Computed values

Q: What does harmonic transition-state theory on RPBE//rev-vdW-DF2 give for the surface reaction CH3CHC(O)CHCCC(ads) + O(ads) → CH2CHC(O)CHCCC(ads) + OH(ads) on Ir(211)?
A: The log10 of the forward rate constant in s⁻¹ (200 °C, per site at unit coverages) is -8.0, the log10 of the forward rate constant in s⁻¹ (300 °C, per site at unit coverages) is -4.4, the log10 of the forward rate constant in s⁻¹ (400 °C, per site at unit coverages) is -1.8 and the log10 of the backward rate constant in s⁻¹ (300 °C, per site at unit coverages) is -4.2.

Task: estimate the harmonic transition-state theory on rev-vdW-DF2 result for the H-transfer step from adsorbed CHOH to the Ru(0001) surface, CHOH* → HCO* + H* (remark: this method missed its lab check on barriers).
Answer: log10 of the forward rate constant in s⁻¹ (200 °C) 7.6, log10 of the forward rate constant in s⁻¹ (300 °C) 8.6, log10 of the forward rate constant in s⁻¹ (400 °C) 9.3 and log10 of the backward rate constant in s⁻¹ (300 °C, per site at unit coverages) 1.9

Task: estimate the harmonic transition-state theory on r²SCAN+rVV10//rev-vdW-DF2 result for the H-transfer step from adsorbed AlH3 to the Mo(110) surface, AlH3* → AlH2* + H* (remark: the same calculation in rev-vdW-DF2 missed its lab check on barriers).
Answer: log10 of the forward rate constant in s⁻¹ (200 °C) 9.9, log10 of the forward rate constant in s⁻¹ (300 °C) 10.4, log10 of the forward rate constant in s⁻¹ (400 °C) 10.7, log10 of the backward rate constant in s⁻¹ (300 °C, per site at unit coverages) 7.4 and log10 of the reaction probability per collision from the gas (300 °C) 0.0

Q: What does harmonic transition-state theory on rev-vdW-DF2 give for the Cl-transfer step from adsorbed SiH3Cl to the Cu(111) surface, SiH3Cl* → SiH3* + Cl* (remark: this method missed its lab check on barriers)?
A: The log10 of the forward rate constant in s⁻¹ (200 °C) is 9.0, the log10 of the forward rate constant in s⁻¹ (300 °C) is 9.6, the log10 of the forward rate constant in s⁻¹ (400 °C) is 10.1, the log10 of the backward rate constant in s⁻¹ (300 °C, per site at unit coverages) is 4.9 and the log10 of the reaction probability per collision from the gas (300 °C) is -3.1.

Q: What does harmonic transition-state theory on r²SCAN+rVV10//rev-vdW-DF2 give for the reaction cyclo[CCCH2CH2CHCHCHCH2]* + O* → cyclo[CCCH2CH2CCHCHCH2]* + OH* on Rh(211) (remark: the same calculation in rev-vdW-DF2 missed its lab check on barriers; the slab's lower magnetic state isn't used)?
A: The log10 of the forward rate constant in s⁻¹ (200 °C, per site at unit coverages) is -4.3, the log10 of the forward rate constant in s⁻¹ (300 °C, per site at unit coverages) is -1.3, the log10 of the forward rate constant in s⁻¹ (400 °C, per site at unit coverages) is 0.7 and the log10 of the backward rate constant in s⁻¹ (300 °C, per site at unit coverages) is -1.1.